Calculated properties

A neutral missing Se atom (VSe) (site 4 of 7) in rhombohedral Cd6HgSe7 in R3m (42-atom supercell, referenced to the pure elements) was studied in DFT (r2SCAN), where its energy of formation equals 3.1 eV.

A neutral Rb interstitial (Rb_i) in trigonal RbGeSbBr6 in P312 (27-atom supercell, referenced to the pure elements) was studied in r2SCAN+D3(BJ)-ATM (remark: doubtful: the cell's symmetry or starting geometry may have kept it from a lower structure), where its energy of formation equals -1.4 eV.

Within DFT (PBEsol), a neutral missing Pt atom (VPt) (next to 6 Au and 6 Pt) in tetragonal Pt5Au4 in I4/mmm (supercell of 27 atoms, under platinum-rich conditions) is found to have an energy of formation of 0.9 eV.

A neutral missing As atom (VAs) (site 4 of 4) in monoclinic InGa5P2As4 in Cm (36-atom supercell, referenced to the pure elements) was studied in MACE-MPA-0 (machine-learned potential), where its energy of formation equals 2.9 eV.

A neutral In-on-Pt antisite defect (InPt) (site 3 of 3) in tetragonal Pt8In2P in P4/mmm (33-atom supercell, referenced to the pure elements) was studied in DFT (r2SCAN), where its energy of formation equals 0.6 eV.

Within DFT (PBEsol), a neutral Ga-on-B antisite in Ga2BN3 in Imm2 (30-atom cell, from the pure elements) is found to have an energy of formation of 1.1 eV.

Within PET-OMAD-S (machine-learned potential), a neutral Pt vacancy (next to 3 La and 6 Sn) in LaPtSn in P31m (27-atom cell, from the pure elements) is found to have an energy of formation of 2.1 eV.

Within SevenNet-0 (machine-learned potential), a neutral Pt-on-Sn antisite defect (PtSn) in cubic Pt7Sn in Fm-3m (supercell of 32 atoms, under platinum-rich conditions) is found to have an energy of formation of 0.1 eV.

Neutral interstitial Cu (Cu_i) in orthorhombic TaWSe3Te in Imm2 (24-atom supercell, referenced to the pure elements) was studied in rVV10, where its energy of formation equals 0.2 eV.

A neutral Bi-on-S antisite (site 2 of 3) in Bi3AsS3 in P21/m (28-atom cell, from the pure elements) was studied in PET-OMat-S (machine-learned potential), where its energy of formation equals 1.4 eV.

Within DFT (PBEsol), a neutral Ti-on-Al antisite (8-fold site) in TiCo2Al3 in P4/mmm (24-atom cell, from the pure elements) is found to have an energy of formation of -0.1 eV.

Within r2SCAN+D3(BJ), a neutral B-on-Ga antisite defect (BGa) (site 1 of 4) in rhombohedral Ga4BAs3Sb2 in R3m (40-atom supercell, referenced to the pure elements) (remark: doubtful: it includes the strain energy of another functional's geometry) is found to have an energy of formation of 2.0 eV.

A neutral missing O atom (VO) (site 5 of 6) in triclinic SrBiNO5 in P1 (32-atom supercell, referenced to the pure elements) was studied in SevenNet-l3i5 (machine-learned potential), where its energy of formation equals 3.2 eV.

Within hybrid DFT (HSE06), a neutral missing Hf atom (VHf) in rhombohedral Hf2IrAl3 in R-3m (24-atom supercell, referenced to the pure elements) (remark: doubtful: it includes the strain energy of another functional's geometry) is found to have an energy of formation of 3.3 eV.

Within DFT (PBEsol), a neutral missing Si atom (VSi) in trigonal SnGe10Si in P3m1 (48-atom supercell, referenced to the pure elements) (remark: doubtful: a label or description may not fit the structure that was computed) is found to have an energy of formation of 1.8 eV.

Within DFT (r2SCAN), a neutral missing Se atom (VSe) (site 2 of 2) in orthorhombic Y4AsSe3 in Cmmm (32-atom supercell, referenced to the pure elements) is found to have an energy of formation of 4.4 eV.

A neutral missing Zr atom (VZr) in trigonal Zr3PtNi2Zn3 in P31m (27-atom supercell, referenced to the pure elements) was studied in PET-OMat-S (machine-learned potential), where its energy of formation equals 2.1 eV.

Within PET-OMat-S (machine-learned potential), a neutral Ge-on-Ti antisite defect (GeTi) in tetragonal Ti2Pd9Ge in P4/mmm (48-atom supercell, referenced to the pure elements) is found to have an energy of formation of 0.8 eV.

A neutral Nb-on-Zn antisite defect (NbZn) in hexagonal Nb4ZnC2P in P-6m2 (32-atom supercell, referenced to the pure elements) was studied in hybrid DFT (HSE06) (remark: doubtful: it includes the strain energy of another functional's geometry), where its energy of formation equals 1.1 eV.

A neutral missing Co atom (VCo) (site 2 of 3) in monoclinic FeCo3B4 in Pm (32-atom supercell, referenced to the pure elements) was studied in PET-OMat-S (machine-learned potential), where its energy of formation equals 1.6 eV.

Within r2SCAN+rVV10, a neutral Au-on-Pd antisite in CrPdAu2 in P4/mmm (32-atom cell, from the pure elements) (remark: doubtful: it includes the strain energy of another functional's geometry) is found to have an energy of formation of 0.3 eV.

Within r2SCAN+D3(BJ), a neutral Ca-on-Ru antisite defect (CaRu) in tetragonal CaRu2C2 in I4/mmm (25-atom supercell, referenced to the pure elements) is found to have an energy of formation of 1.1 eV.

A neutral missing Y atom (VY) (next to 3 As and 3 S) in triclinic Y6As2PS3 in P-1 (36-atom supercell, referenced to the pure elements) was studied in hybrid DFT (HSE06) (remark: doubtful: it includes the strain energy of another functional's geometry), where its energy of formation equals 2.7 eV.

Within DFT (r2SCAN), a neutral Ca-on-Rh antisite defect (CaRh) in rhombohedral Ca2Rh3P in R-3m (24-atom supercell, referenced to the pure elements) is found to have an energy of formation of 2.1 eV.

Within TM, a neutral missing Ti atom (VTi) in cubic TiPd7 in Fm-3m (supercell of 32 atoms, under titanium-rich conditions) (remark: doubtful: it includes the strain energy of another functional's geometry) is found to have an energy of formation of 3.2 eV.

A neutral missing Te atom (VTe) (site 5 of 5) in monoclinic Bi3SbSTe5 in Cm (30-atom supercell, referenced to the pure elements) was studied in r2SCAN+D3(BJ), where its energy of formation equals 1.9 eV.

A neutral missing Cs atom (VCs) in tetragonal CsMg2Zn2As3 in P-4m2 (32-atom supercell, referenced to the pure elements) was studied in DFT (r2SCAN), where its energy of formation equals 3.1 eV.

A neutral Te-on-Ag antisite defect (TeAg) (site 1 of 3) in monoclinic Ag5BiTe6 in C2/m (36-atom supercell, referenced to the pure elements) was studied in hybrid DFT (HSE06) (remark: doubtful: it includes the strain energy of another functional's geometry), where its energy of formation equals 0.1 eV.

Within DFT (r2SCAN), a neutral O vacancy (site 2 of 3) in BaSn2O3 in Pca21 (24-atom cell, from the pure elements) is found to have an energy of formation of 4.2 eV.

Within r2SCAN+rVV10, a neutral missing S atom (VS) (site 4 of 4) in monoclinic Pb3SnS4 in Pm (32-atom supercell, referenced to the pure elements) is found to have an energy of formation of 2.2 eV.

A neutral missing Zn atom (VZn) in rhombohedral YCo2Zn in R3m (32-atom supercell, referenced to the pure elements) was studied in SevenNet-l3i5 (machine-learned potential), where its energy of formation equals 1.3 eV.

Within DFT (PBEsol), a neutral Hg-on-Zn antisite defect (HgZn) in cubic Hg2Zn2OF6 in Fd-3m (44-atom supercell, referenced to the pure elements) is found to have an energy of formation of 3.5 eV.